DFT results

According to DFT (LDA), the (100) facet of monoclinic Ni2Au [C2/m] (19.6 Å film) has a mean density of states in a window of roughly ±0.2 eV centred on EF of 1.635 states/eV per atom, an electron spin polarization in an energy window around EF of -75.64 % and a highest spin moment of any atom of 0.666 Bohr magnetons.
At the DFT-HSE06 level, the (010) surface of Ge2STe [Cm] (8.1 Å film) shows a conduction band minimum below the vacuum level of 3.85 eV.